r2SCAN gives a neutral Sr-site vacancy in F4PdSr (I4/mcm, no. 140) (in the strontium-rich limit) a formation enthalpy of 10.36 eV.
r2SCAN+U gives a neutral Ni vacancy in Mg7NiO8 (P4/mmm) (Ni-rich) a formation enthalpy of 3.92 eV.